Computed values

With DFT (PBEsol), we obtain for a scandium-on-magnesium substitution (ScMg) in MgO6Pt3 [#65] (1 in 4) (remark: doubtful: the moment doesn't fit the electron count, so bands are partly filled on this k-mesh) a theoretical largest energy gap near the Fermi level of 0.253 eV and a theoretical energy separation between the highest filled and lowest empty states of 0.000 eV.

With DFT (r2SCAN), we obtain for Ag2GeSTe2 [#36] a volume of 28 A^3/atom.

Calculations on a tin-on-indium substitution (SnIn) (site 2 of 2) in AlIn3Y12 [#123] (1 in 6) with PET-OMat-S (machine-learned potential) yield a substitution energy E_sub of -0.6 eV.

Calculations on a neutral platinum monovacancy (VPt) (site 1 of 4) in Mn2Pt9W [#123] (24-atom cell, from the pure elements) with PET-OMat-S (machine-learned potential) yield an E_form of 1.7 eV.

Calculations on a neutral Te vacancy (site 3 of 4) in Zr3TiTe8 [C2/m] (24-atom cell) with PBEsol+DMFT yield a max. long-lived d moment (PM state) of 0.892 Bohr magnetons and a largest equal-time local magnetic moment of any d shell of 1.722 Bohr magnetons.

Calculations on BaTiPt [P4/nmm] with PET-MAD-S 1.6 (machine-learned potential) yield a formation enthalpy of -0.7 eV atom⁻¹.

Calculations on the (11-20) surface of NiCu2Al [R3m] (5.2 Å film) with DFT (PBEsol) yield an E_surf of 1.7 J m⁻².

Calculations on Ag7AuCu2Mn [#8] with hybrid DFT (HSE06) yield a theoretical Eg of 0.0 eV.

With vdW-DF-cx, we obtain for a (111)-oriented Ga3Y surface [#221] (14.6 Å film) an average DOS within approximately ±0.2 eV of the Fermi level of 0.373 states/eV per atom.

With hybrid DFT (HSE06), we obtain for BaMg [#123] a theoretical Eg of 0.0 eV.

Calculations on a (11-20)-oriented Co2FeNi4 surface [#160] (4.9 Å film) with DFT (PBEsol) yield an average nearest-neighbor distance ⟨dNN⟩ of 2.363 Å, a slab thickness between the outermost nuclei of 3.686 Å and a closest atom–atom distance of 2.347 Å.

With DFT (PBEsol), we obtain for a (11-20)-oriented slab of CMoTi (about 8 Å thick) an electron work function of 3.4 eV.

Calculations on Pd3Te2 [Ibam] with HSE12 yield an average DOS within approximately ±0.2 eV of the Fermi level of 0.434 states/eV per atom.

With DFT (r2SCAN), we obtain for a (110)-oriented AlCr5 surface [#123] (8.1 Å film) (remark: doubtful) an electron work function of 4.7 eV.

With DFT (PBEsol), we obtain for AsHf4P2Sb [#187] a volume of 19 A^3/atom.

Calculations on a (110)-oriented CrHf2Rh surface [#123] (9.0 Å film) with DFT (r2SCAN) yield an electron work function of 4.1 eV.

Calculations on FeRh2Al3 [P4/mmm] with DFT (r2SCAN) yield an average DOS within approximately ±0.2 eV of the Fermi level of 0.361 states/eV per atom.

Calculations on a germanium-on-gallium substitution (GeGa) in AgGaSe4Zn2 [#6] (1 in 4) with hybrid DFT (HSE06) (remark: doubtful: it includes the strain energy of another functional's geometry) yield a substitution energy E_sub of 1.8 eV.

Calculations on AlCrHfRu [#216] with DFT (r2SCAN) (remark: without LO-TO splitting) yield a top zone-centre optical mode of 303 cm-1.

With hybrid DFT (HSE06), we obtain for BaLaPd2Sb2 [#164] (remark: doubtful) an average DOS within approximately ±0.4 eV of the Fermi level of 0.292 states/eV per atom.

Calculations on ZnGePAs [I212121] with LC-ωPBE yield a theoretical largest energy gap near the Fermi level of 5.932 eV and a theoretical energy separation between the highest filled and lowest empty states of 5.932 eV.

With DFT (r2SCAN), we obtain for Nb2VW [#123] (remark: not the ground state; doubtful) a length of lattice vector a of 4.524 Å and a cell length c of 3.190 Å.

Calculations on the (100) surface of CdHg2Se2Te [Cmc21] (13.2 Å film) with DFT (PBEsol) yield a theoretical Eg of 0.7 eV.

Calculations on a (110)-oriented AlCrCu surface [#129] (8.3 Å film) with hybrid DFT (HSE06) (remark: doubtful: it includes the strain energy of another functional's geometry) yield an E_surf of 2.0 J m⁻².